Simulation summary

tetragonal Ga₂YSi in P4/mmm | r²SCAN | states at the Fermi level per eV per atom of its element (Y 4d) 0.36 | states at the Fermi level per eV per atom of its element (Ga 4s) 0.091 | states at the Fermi level per eV per atom of its element (Ga 4p) 0.28 | states at the Fermi level per eV per atom of its element (Si 3p) 0.29
C12H13NO3RuSi in P-1 | HSE | calculated band gap 3.53 eV
orthorhombic InY₃S₆ in Pnnm | r²SCAN | shear modulus 41.0 GPa | Young's modulus 106 GPa | Poisson ratio 0.29 | density 4.45 g/cm³ | hydrostatic bulk modulus 84.9 GPa | universal anisotropy index 0.13
orthorhombic Cu₂BaSi₃ in Cmcm | r²SCAN | absorption of a small sphere in water (400 to 700 nm) 15 μm²/μm³ | absorption of a small sphere in water (700 to 1350 nm) 5.6 μm²/μm³
CrFeRh2 in Pmmm | r²SCAN | field gradient Vzz (Rh) 4.34 ×10²¹ V/m² | field gradient's asymmetry (Rh) 0.03
Fe3SnGe2 in P6/mmm | r²SCAN | states at the Fermi level 0.37 per eV per atom
rhombohedral SnCe₃Na₄S₈ in R-3m | r²SCAN | spin polarisation of current 8 %
monoclinic Al₂Ag₂Se₃S in C2 | r²SCAN | field gradient Vzz (S) -5.27 ×10²¹ V/m² | field gradient's asymmetry (S) 0.64 | quadrupole coupling size (S) 8.84 MHz | highest NQR line (S) 4.72 MHz
triclinic C₁₂H₁₆O₄ in P-1 | r²SCAN+rVV10 | mean Bader charge (C) 0.33 e | mean Bader charge (H) 0.05 e | mean Bader charge (O) -1.20 e
CsTlCuF6 in Imma | r²SCAN shifted to the HSE06 gap | refractive index at long wavelengths 1.56 | electronic permittivity 2.45 | refractive index at 589 nm 1.59 | birefringence at long wavelengths 0.058 | birefringence at 589 nm 0.057 | Abbe number 24
orthorhombic Ir₃Rh₂V₃ in Immm | r²SCAN | unscreened plasma energy of free electrons 4.77 eV | least unscreened plasma energy over polarisations 4.18 eV | sunlight absorbed by an opaque piece 32 % | daylight through a 10 nm film 8 % | width of hyperbolic range 0.00 eV | mean interband ε2 from 800 to 2500 nm 60
monoclinic AuTe₂Se in C2/m | r²SCAN+rVV10 | absorption of a small sphere in water (400 to 700 nm) 9.9 μm²/μm³ | absorption of a small sphere in water (700 to 1350 nm) 1.9 μm²/μm³
Y2Cu3In in Fmmm | r²SCAN | mean Bader basin volume (Y) 16.3 Å³ | mean Bader basin volume (Cu) 20.4 Å³ | mean Bader basin volume (In) 27.3 Å³
rhombohedral PdY₂Te in R3m | r²SCAN+rVV10 | resistivity times mean free path along worst axis 50.0 ×10⁻¹⁶ Ω m²
Na2SnTeS4 in I-4 | r²SCAN+rVV10 | energy of formation -0.72 eV/atom
rhombohedral Sr₂SbI in R-3m | r²SCAN+rVV10 | volume 39.3 Å³/atom
rhombohedral IrCu₂K₂O₆ in R-3m | r²SCAN | sizes of spin moments (with spin-orbit coupling, Cu) 0.33 μB
cubic Al₃BaGe₃ in Pm-3n | r²SCAN | absorption of a small sphere in water (400 to 700 nm) 7.5 μm²/μm³ | absorption of a small sphere in water (700 to 1350 nm) 7.4 μm²/μm³
monoclinic Y₆Si₂PSe₃ in C2/m | r²SCAN | permittivity at 633 nm (ε1) 5.2 | permittivity at 633 nm (ε2) 9.2
SrCu8P4 in I4/m | r²SCAN | shear modulus 33.1 GPa | Young's modulus 89.4 GPa | Poisson ratio 0.35 | density 6.19 g/cm³ | hydrostatic bulk modulus 101 GPa | universal anisotropy index 0.57
orthorhombic Cr₂YSrO₈ in F222 | r²SCAN+U | electrons per atom (filled shells, Y 4d) 1.1 | band centre from the valence band top (filled shells, Y 4d) -4.84 eV | electrons per atom (filled shells, Cr 3d) 3.9 | band centre from the valence band top (filled shells, Cr 3d) -5.71 eV | electrons per atom (filled shells, O 2p) 4.8 | band centre from the valence band top (filled shells, O 2p) -4.31 eV
triclinic GaMnIBr₄ in P-1 | r²SCAN+U+rVV10 | nearest neighbours (Ga–Br) 2.34 Å | nearest neighbours (Mn–Br) 2.72 Å | nearest neighbours (Mn–I) 2.76 Å
Zn2InTaN4 in Pmn21 | r²SCAN | distance to the next valence band 0.35 eV
monoclinic YP₂ in P2₁/c | r²SCAN | mean Bader basin volume (Y) 14.7 Å³ | mean Bader basin volume (P) 22.4 Å³